Relaxed structures from a DFT study of P on N's site at the threading edge (a-type) dislocation in AlN (P63mc)

They can include metastable forms and reference structures, such as a clean host or a free molecule. Learned potentials proposed many of the starting structures, and made any amorphous part.

The defect in the perfect supercell (Al336N335P, charge +1, net moment 1 μB), relaxed in r2SCAN:
672
Lattice="17.088 -18.8346 0 20.1949 18.8346 0 0 0 9.9566" pbc="T T T"
Al 16.814 -16.883 0.072
Al 1.553 -1.212 0.076
Al 3.381 1.952 0.072
N 17.053 -17.02 1.945
N 15.517 -14.333 1.886
N 18.642 -14.342 1.884
N 21.766 -14.333 1.886
N 10.867 -11.656 1.883
N 17.084 -11.653 1.885
N 20.199 -11.653 1.885
N 13.971 -11.649 1.885
N 23.312 -11.648 1.884
N 9.318 -8.968 1.882
N 12.423 -8.963 1.883
N 15.532 -8.964 1.883
N 18.642 -8.965 1.883
N 21.751 -8.964 1.882
N 24.861 -8.963 1.882
N 7.767 -6.281 1.883
N 10.873 -6.276 1.882
N 13.98 -6.276 1.882
N 17.088 -6.276 1.881
N 20.196 -6.276 1.881
N 23.303 -6.276 1.881
N 26.411 -6.275 1.881
N 29.516 -6.278 1.882
N 6.216 -3.593 1.886
N 9.322 -3.587 1.884
N 12.429 -3.587 1.882
N 15.535 -3.587 1.881
N 18.642 -3.587 1.88
N 21.748 -3.587 1.88
N 24.855 -3.587 1.881
N 27.962 -3.587 1.881
N 31.067 -3.589 1.883
N 1.553 -0.938 1.949
N 4.666 -0.9 1.885
N 7.773 -0.895 1.886
N 10.879 -0.896 1.883
N 13.984 -0.897 1.881
N 17.09 -0.897 1.88
N 20.195 -0.897 1.88
N 23.301 -0.897 1.88
N 26.406 -0.897 1.881
N 29.511 -0.897 1.883
N 32.616 -0.896 1.886
N 35.723 -0.901 1.885
N 3.142 1.814 1.945
N 6.237 1.801 1.886
N 9.335 1.798 1.884
N 12.436 1.795 1.882
N 15.538 1.793 1.881
N 18.643 1.792 1.88
N 21.747 1.792 1.88
N 24.851 1.793 1.881
N 27.954 1.794 1.882
N 31.055 1.797 1.885
N 34.153 1.8 1.886
N 7.78 4.492 1.885
N 10.883 4.488 1.882
N 13.986 4.484 1.881
N 17.09 4.482 1.88
N 20.195 4.481 1.88
N 23.3 4.481 1.881
N 26.404 4.483 1.881
N 29.508 4.486 1.883
N 32.61 4.491 1.885
N 9.328 7.181 1.882
N 12.432 7.176 1.881
N 15.536 7.172 1.881
N 18.641 7.17 1.881
N 21.747 7.169 1.881
N 24.853 7.171 1.882
N 27.958 7.173 1.882
N 10.878 9.868 1.881
N 13.983 9.864 1.881
N 17.087 9.858 1.882
N 20.194 9.856 1.883
N 23.301 9.857 1.883
N 26.408 9.859 1.883
N 18.638 12.542 1.885
N 21.748 12.542 1.886
N 24.858 12.543 1.885
N 15.534 12.553 1.883
N 17.086 15.241 1.886
N 20.189 15.224 1.887
N 23.307 15.224 1.887
Al 13.962 -15.236 2.478
Al 17.077 -15.196 2.488
Al 20.206 -15.196 2.488
Al 12.417 -12.547 2.474
Al 15.523 -12.533 2.478
Al 18.642 -12.536 2.474
Al 21.761 -12.533 2.478
Al 10.87 -9.862 2.472
Al 13.976 -9.853 2.474
Al 17.086 -9.853 2.473
Al 20.198 -9.853 2.473
Al 23.309 -9.852 2.473
Al 26.414 -9.86 2.472
Al 9.322 -7.176 2.472
Al 12.427 -7.17 2.472
Al 15.534 -7.168 2.471
Al 18.642 -7.168 2.471
Al 21.75 -7.168 2.471
Al 24.858 -7.168 2.471
Al 27.962 -7.173 2.471
Al 4.673 -4.506 2.479
Al 7.775 -4.49 2.474
Al 10.878 -4.484 2.472
Al 13.984 -4.482 2.471
Al 17.089 -4.481 2.47
Al 20.195 -4.481 2.47
Al 23.301 -4.481 2.47
Al 26.407 -4.482 2.471
Al 29.511 -4.486 2.472
Al 3.145 -1.829 2.49
Al 6.231 -1.803 2.475
Al 9.331 -1.796 2.473
Al 12.434 -1.794 2.471
Al 15.538 -1.793 2.47
Al 18.643 -1.793 2.47
Al 21.747 -1.793 2.47
Al 24.852 -1.794 2.47
Al 27.956 -1.795 2.471
Al 31.058 -1.797 2.473
Al 34.159 -1.804 2.475
Al 1.553 0.897 2.466
Al 4.71 0.882 2.489
Al 7.793 0.897 2.478
Al 10.889 0.897 2.473
Al 13.989 0.896 2.471
Al 17.091 0.896 2.47
Al 20.195 0.895 2.47
Al 23.298 0.895 2.47
Al 26.401 0.895 2.471
Al 29.501 0.896 2.473
Al 32.597 0.896 2.478
Al 35.68 0.881 2.489
Al 6.233 3.599 2.477
Al 9.335 3.593 2.474
Al 12.436 3.588 2.471
Al 15.539 3.586 2.47
Al 18.642 3.584 2.47
Al 21.747 3.584 2.47
Al 24.851 3.585 2.471
Al 27.954 3.587 2.472
Al 31.055 3.591 2.474
Al 7.779 6.289 2.474
Al 10.882 6.282 2.472
Al 13.984 6.277 2.471
Al 17.088 6.274 2.471
Al 20.194 6.272 2.471
Al 23.3 6.273 2.471
Al 26.405 6.275 2.471
Al 29.509 6.279 2.473
Al 12.43 8.969 2.471
Al 15.533 8.963 2.471
Al 18.639 8.96 2.472
Al 21.747 8.959 2.472
Al 24.855 8.961 2.472
Al 27.962 8.965 2.472
Al 17.081 11.647 2.474
Al 20.192 11.644 2.474
Al 23.304 11.645 2.475
Al 26.414 11.649 2.474
Al 13.978 11.656 2.472
Al 15.526 14.343 2.473
Al 18.628 14.328 2.479
Al 21.748 14.328 2.478
Al 20.157 17.006 2.49
N 13.975 -15.243 4.376
N 17.082 -15.215 4.375
N 20.202 -15.215 4.374
N 12.423 -12.552 4.373
N 15.529 -12.543 4.376
N 18.642 -12.547 4.376
N 21.755 -12.542 4.375
N 10.873 -9.863 4.372
N 13.978 -9.858 4.372
N 17.087 -9.859 4.373
N 20.196 -9.859 4.372
N 23.305 -9.857 4.372
N 26.411 -9.862 4.371
N 9.322 -7.175 4.372
N 12.427 -7.171 4.371
N 15.535 -7.171 4.371
N 18.642 -7.171 4.371
N 21.749 -7.171 4.37
N 24.857 -7.17 4.37
N 27.962 -7.174 4.37
N 4.668 -4.496 4.377
N 7.771 -4.487 4.373
N 10.876 -4.484 4.371
N 13.982 -4.483 4.37
N 17.089 -4.483 4.37
N 20.195 -4.482 4.37
N 23.302 -4.482 4.37
N 26.408 -4.483 4.37
N 29.513 -4.485 4.371
N 3.131 -1.815 4.377
N 6.221 -1.797 4.377
N 9.326 -1.794 4.373
N 12.431 -1.794 4.371
N 15.537 -1.794 4.37
N 18.642 -1.794 4.369
N 21.748 -1.794 4.369
N 24.853 -1.794 4.37
N 27.959 -1.794 4.371
N 31.064 -1.796 4.373
N 34.169 -1.798 4.377
N 1.554 0.898 4.431
N 4.691 0.888 4.375
N 7.782 0.897 4.376
N 10.883 0.896 4.372
N 13.986 0.896 4.37
N 17.09 0.896 4.369
N 20.195 0.896 4.369
N 23.3 0.896 4.369
N 26.404 0.896 4.37
N 29.507 0.896 4.372
N 32.608 0.896 4.376
N 35.699 0.887 4.375
N 6.221 3.592 4.376
N 9.327 3.59 4.373
N 12.432 3.587 4.371
N 15.537 3.586 4.37
N 18.642 3.585 4.369
N 21.747 3.585 4.369
N 24.853 3.586 4.37
N 27.958 3.587 4.371
N 31.063 3.589 4.373
N 7.772 6.284 4.373
N 10.878 6.28 4.371
N 13.982 6.277 4.37
N 17.088 6.275 4.37
N 20.194 6.275 4.37
N 23.301 6.275 4.37
N 26.407 6.276 4.371
N 29.513 6.278 4.372
N 12.428 8.969 4.37
N 15.533 8.965 4.37
N 18.64 8.964 4.371
N 21.748 8.964 4.372
N 24.855 8.964 4.372
N 27.963 8.966 4.371
N 13.979 11.658 4.371
N 17.083 11.652 4.372
N 20.193 11.652 4.373
N 23.303 11.653 4.374
N 26.413 11.653 4.373
N 15.53 14.347 4.373
N 18.633 14.338 4.376
N 21.748 14.342 4.377
N 20.171 17.02 4.377
Al 17.029 -17.006 4.897
Al 1.553 -0.963 4.899
Al 3.166 1.829 4.897
Al 15.514 -14.327 4.969
Al 18.642 -14.329 4.976
Al 21.77 -14.326 4.968
Al 10.867 -11.655 4.962
Al 13.97 -11.646 4.963
Al 17.085 -11.646 4.964
Al 20.199 -11.646 4.964
Al 23.314 -11.645 4.962
Al 9.319 -8.969 4.961
Al 12.423 -8.962 4.961
Al 15.532 -8.961 4.962
Al 18.642 -8.96 4.961
Al 21.752 -8.96 4.961
Al 24.861 -8.961 4.96
Al 7.77 -6.283 4.962
Al 10.875 -6.277 4.961
Al 13.981 -6.274 4.96
Al 17.089 -6.273 4.96
Al 20.196 -6.273 4.96
Al 23.303 -6.274 4.96
Al 26.41 -6.275 4.96
Al 29.514 -6.279 4.96
Al 6.222 -3.596 4.965
Al 9.326 -3.589 4.962
Al 12.431 -3.587 4.96
Al 15.537 -3.586 4.96
Al 18.642 -3.585 4.959
Al 21.748 -3.586 4.959
Al 24.854 -3.586 4.959
Al 27.959 -3.587 4.96
Al 31.063 -3.591 4.962
Al 4.678 -0.906 4.977
Al 7.78 -0.899 4.965
Al 10.883 -0.897 4.962
Al 13.986 -0.897 4.96
Al 17.09 -0.897 4.959
Al 20.195 -0.897 4.959
Al 23.3 -0.897 4.959
Al 26.404 -0.897 4.96
Al 29.507 -0.898 4.962
Al 32.61 -0.9 4.965
Al 35.711 -0.907 4.977
Al 6.244 1.802 4.969
Al 9.339 1.797 4.962
Al 12.438 1.795 4.96
Al 15.539 1.793 4.959
Al 18.643 1.792 4.959
Al 21.747 1.792 4.959
Al 24.85 1.792 4.96
Al 27.952 1.794 4.961
Al 31.051 1.796 4.963
Al 34.146 1.801 4.969
Al 7.782 4.493 4.963
Al 10.884 4.488 4.961
Al 13.986 4.484 4.96
Al 17.09 4.481 4.959
Al 20.194 4.481 4.959
Al 23.299 4.481 4.96
Al 26.403 4.483 4.96
Al 29.506 4.486 4.962
Al 32.608 4.492 4.963
Al 9.329 7.181 4.961
Al 12.432 7.176 4.96
Al 15.536 7.171 4.96
Al 18.641 7.169 4.96
Al 21.747 7.168 4.96
Al 24.853 7.17 4.96
Al 27.958 7.173 4.961
Al 10.877 9.868 4.96
Al 13.981 9.863 4.96
Al 17.085 9.857 4.961
Al 20.193 9.855 4.962
Al 23.301 9.855 4.962
Al 26.409 9.858 4.961
Al 18.635 12.539 4.963
Al 21.748 12.54 4.964
Al 24.86 12.54 4.963
Al 15.53 12.55 4.962
Al 17.079 15.238 4.965
Al 20.186 15.218 4.97
Al 23.31 15.218 4.97
N 17.043 -17.014 6.807
N 1.553 -0.946 6.81
N 3.152 1.821 6.807
N 18.642 -14.35 6.878
N 15.52 -14.337 6.865
N 21.763 -14.336 6.865
N 10.867 -11.656 6.861
N 17.087 -11.655 6.864
N 20.197 -11.655 6.864
N 13.971 -11.65 6.861
N 23.312 -11.649 6.86
N 9.318 -8.968 6.86
N 12.423 -8.963 6.86
N 15.533 -8.965 6.861
N 18.642 -8.965 6.861
N 21.751 -8.965 6.861
N 24.861 -8.963 6.859
N 7.767 -6.28 6.862
N 10.873 -6.276 6.86
N 13.98 -6.276 6.86
N 17.088 -6.276 6.86
N 20.196 -6.276 6.859
N 23.303 -6.276 6.859
N 26.411 -6.275 6.859
N 29.517 -6.278 6.86
N 6.215 -3.59 6.865
N 9.322 -3.587 6.861
N 12.429 -3.587 6.86
N 15.535 -3.587 6.859
N 18.642 -3.587 6.859
N 21.748 -3.587 6.859
N 24.855 -3.587 6.859
N 27.962 -3.587 6.86
N 31.067 -3.589 6.861
N 4.659 -0.895 6.879
N 7.771 -0.896 6.864
N 10.878 -0.896 6.861
N 13.984 -0.897 6.859
N 17.089 -0.897 6.858
N 20.195 -0.897 6.858
N 23.301 -0.897 6.858
N 26.406 -0.897 6.859
N 29.512 -0.897 6.861
N 32.619 -0.898 6.864
N 35.731 -0.896 6.879
N 6.232 1.801 6.865
N 9.334 1.798 6.86
N 12.435 1.795 6.859
N 15.538 1.793 6.859
N 18.643 1.792 6.858
N 21.747 1.792 6.858
N 24.851 1.793 6.859
N 27.955 1.794 6.859
N 31.056 1.797 6.86
N 34.158 1.8 6.865
N 7.779 4.492 6.862
N 10.882 4.488 6.86
N 13.986 4.484 6.859
N 17.09 4.482 6.859
N 20.195 4.481 6.859
N 23.3 4.482 6.859
N 26.404 4.483 6.859
N 29.508 4.486 6.861
N 32.611 4.491 6.863
N 9.328 7.18 6.86
N 12.432 7.176 6.86
N 15.536 7.172 6.859
N 18.641 7.17 6.859
N 21.747 7.17 6.859
N 24.853 7.171 6.86
N 27.958 7.174 6.86
N 10.878 9.868 6.86
N 13.983 9.865 6.86
N 17.087 9.859 6.86
N 20.194 9.857 6.861
N 23.301 9.857 6.861
N 26.408 9.86 6.86
N 18.638 12.543 6.861
N 21.748 12.543 6.863
N 24.857 12.544 6.861
N 15.534 12.553 6.861
N 17.086 15.244 6.864
N 20.191 15.229 6.866
N 23.305 15.229 6.866
Al 1.554 0.9 6.961
Al 21.76 -12.534 7.45
Al 23.309 -9.853 7.45
Al 26.414 -9.859 7.449
Al 12.427 -7.17 7.45
Al 15.535 -7.169 7.45
Al 18.642 -7.168 7.449
Al 21.75 -7.168 7.449
Al 24.858 -7.168 7.449
Al 27.962 -7.173 7.449
Al 13.984 -4.482 7.449
Al 17.089 -4.481 7.449
Al 20.195 -4.481 7.448
Al 23.301 -4.481 7.449
Al 26.407 -4.482 7.449
Al 29.511 -4.486 7.45
Al 12.434 -1.794 7.45
Al 15.538 -1.793 7.449
Al 18.643 -1.793 7.448
Al 21.747 -1.793 7.448
Al 24.852 -1.794 7.448
Al 27.956 -1.795 7.449
Al 10.888 0.897 7.45
Al 13.989 0.896 7.449
Al 17.091 0.896 7.448
Al 20.195 0.895 7.448
Al 23.298 0.895 7.448
Al 26.401 0.896 7.449
Al 29.502 0.896 7.45
Al 12.436 3.588 7.449
Al 15.538 3.586 7.448
Al 18.642 3.585 7.448
Al 21.747 3.584 7.448
Al 24.851 3.585 7.449
Al 27.954 3.587 7.449
Al 10.882 6.282 7.449
Al 13.984 6.277 7.449
Al 17.088 6.274 7.449
Al 20.194 6.272 7.449
Al 23.3 6.273 7.449
Al 26.405 6.275 7.449
Al 12.43 8.969 7.449
Al 15.533 8.963 7.449
Al 18.639 8.96 7.449
Al 21.747 8.959 7.45
Al 24.855 8.961 7.45
Al 27.962 8.965 7.45
Al 13.978 11.656 7.45
Al 13.963 -15.236 7.453
Al 17.071 -15.222 7.454
Al 20.213 -15.222 7.454
Al 12.418 -12.547 7.451
Al 15.524 -12.535 7.45
Al 18.642 -12.54 7.458
Al 10.871 -9.861 7.45
Al 13.976 -9.854 7.45
Al 17.087 -9.854 7.451
Al 20.197 -9.854 7.451
Al 9.322 -7.176 7.45
Al 4.672 -4.504 7.451
Al 7.774 -4.489 7.452
Al 10.878 -4.484 7.45
Al 3.119 -1.82 7.456
Al 6.227 -1.8 7.458
Al 9.33 -1.796 7.452
Al 31.059 -1.797 7.452
Al 34.163 -1.801 7.458
Al 4.69 0.901 7.454
Al 7.791 0.897 7.45
Al 32.599 0.896 7.45
Al 35.7 0.9 7.455
Al 6.233 3.599 7.453
Al 9.335 3.592 7.451
Al 31.056 3.591 7.451
Al 7.778 6.289 7.451
Al 29.509 6.279 7.45
Al 17.081 11.648 7.45
Al 20.191 11.645 7.451
Al 23.304 11.645 7.451
Al 26.414 11.649 7.451
Al 15.527 14.344 7.452
Al 18.629 14.33 7.451
Al 21.748 14.329 7.454
Al 20.183 17.015 7.456
N 15.516 -12.515 9.349
N 21.767 -12.514 9.348
N 10.872 -9.862 9.35
N 26.412 -9.86 9.349
N 13.974 -9.849 9.349
N 23.309 -9.848 9.349
N 9.323 -7.176 9.35
N 12.427 -7.169 9.349
N 15.535 -7.169 9.349
N 18.642 -7.169 9.349
N 21.749 -7.169 9.349
N 24.858 -7.168 9.348
N 27.962 -7.173 9.349
N 4.686 -4.521 9.35
N 10.878 -4.484 9.35
N 13.983 -4.482 9.349
N 17.089 -4.482 9.348
N 20.195 -4.482 9.348
N 23.301 -4.482 9.348
N 26.407 -4.482 9.348
N 29.512 -4.486 9.349
N 12.433 -1.794 9.349
N 15.537 -1.794 9.348
N 18.642 -1.793 9.347
N 21.748 -1.793 9.347
N 24.853 -1.794 9.348
N 27.957 -1.795 9.349
P 1.553 0.896 9.346
N 7.812 0.893 9.349
N 10.893 0.896 9.349
N 13.989 0.896 9.348
N 17.091 0.896 9.347
N 20.195 0.895 9.347
N 23.299 0.895 9.347
N 26.401 0.895 9.348
N 29.497 0.895 9.349
N 32.578 0.892 9.349
N 12.434 3.587 9.349
N 15.537 3.586 9.348
N 18.642 3.585 9.348
N 21.747 3.585 9.348
N 24.852 3.585 9.348
N 27.955 3.587 9.349
N 10.879 6.281 9.349
N 13.982 6.276 9.348
N 17.088 6.274 9.348
N 20.194 6.274 9.348
N 23.301 6.274 9.348
N 26.407 6.275 9.349
N 29.512 6.279 9.35
N 12.428 8.969 9.349
N 15.531 8.963 9.348
N 18.639 8.961 9.349
N 21.748 8.961 9.35
N 24.856 8.962 9.35
N 27.964 8.964 9.349
N 17.078 11.644 9.349
N 26.418 11.645 9.35
N 13.978 11.657 9.349
N 18.615 14.313 9.349
N 13.959 -15.234 9.357
N 17.032 -15.168 9.357
N 20.251 -15.167 9.357
N 12.419 -12.547 9.351
N 18.642 -12.543 9.356
N 17.088 -9.855 9.351
N 20.196 -9.854 9.351
N 7.775 -4.489 9.351
N 3.147 -1.881 9.359
N 6.225 -1.799 9.356
N 9.33 -1.797 9.351
N 31.06 -1.798 9.351
N 34.165 -1.8 9.356
N 4.757 0.906 9.357
N 35.633 0.906 9.358
N 6.236 3.601 9.357
N 9.334 3.591 9.351
N 31.056 3.589 9.351
N 7.776 6.289 9.351
N 20.19 11.646 9.352
N 23.305 11.646 9.352
N 15.526 14.345 9.351
N 21.748 14.324 9.358
N 20.154 16.953 9.359
Al 15.482 -14.281 9.943
Al 18.642 -14.332 9.941
Al 21.801 -14.281 9.943
Al 10.863 -11.652 9.94
Al 13.961 -11.632 9.942
Al 17.084 -11.641 9.941
Al 20.2 -11.64 9.941
Al 23.323 -11.631 9.941
Al 9.318 -8.969 9.939
Al 12.421 -8.958 9.94
Al 15.532 -8.958 9.939
Al 18.642 -8.957 9.94
Al 21.753 -8.957 9.939
Al 24.864 -8.956 9.939
Al 7.772 -6.284 9.94
Al 10.875 -6.276 9.939
Al 13.981 -6.273 9.939
Al 17.089 -6.272 9.938
Al 20.196 -6.272 9.938
Al 23.303 -6.272 9.938
Al 26.41 -6.274 9.938
Al 29.514 -6.279 9.939
Al 6.226 -3.599 9.942
Al 9.328 -3.59 9.94
Al 12.432 -3.587 9.939
Al 15.537 -3.585 9.938
Al 18.643 -3.585 9.937
Al 21.748 -3.585 9.937
Al 24.854 -3.586 9.938
Al 27.958 -3.588 9.938
Al 31.061 -3.592 9.94
Al 4.675 -0.905 9.942
Al 7.785 -0.901 9.941
Al 10.885 -0.897 9.939
Al 13.987 -0.897 9.938
Al 17.091 -0.897 9.937
Al 20.195 -0.897 9.937
Al 23.299 -0.897 9.937
Al 26.403 -0.897 9.938
Al 29.505 -0.899 9.939
Al 32.605 -0.902 9.941
Al 35.714 -0.906 9.942
Al 6.3 1.806 9.943
Al 9.355 1.798 9.941
Al 12.443 1.795 9.939
Al 15.541 1.793 9.938
Al 18.643 1.792 9.937
Al 21.746 1.792 9.937
Al 24.848 1.792 9.938
Al 27.947 1.794 9.939
Al 31.035 1.797 9.942
Al 34.09 1.805 9.943
Al 7.794 4.5 9.943
Al 10.889 4.49 9.939
Al 13.988 4.484 9.938
Al 17.09 4.481 9.938
Al 20.194 4.48 9.938
Al 23.299 4.48 9.938
Al 26.402 4.482 9.939
Al 29.502 4.487 9.94
Al 32.596 4.499 9.943
Al 9.333 7.184 9.94
Al 12.434 7.177 9.939
Al 15.536 7.17 9.938
Al 18.641 7.167 9.938
Al 21.747 7.166 9.939
Al 24.853 7.168 9.939
Al 27.957 7.172 9.939
Al 20.192 9.85 9.94
Al 10.878 9.869 9.939
Al 13.981 9.863 9.938
Al 17.083 9.852 9.939
Al 23.302 9.85 9.94
Al 26.411 9.854 9.94
Al 15.529 12.548 9.939
Al 18.628 12.524 9.942
Al 21.748 12.525 9.943
Al 24.867 12.526 9.942
Al 17.075 15.234 9.942
Al 20.161 15.167 9.944
Al 23.334 15.168 9.944
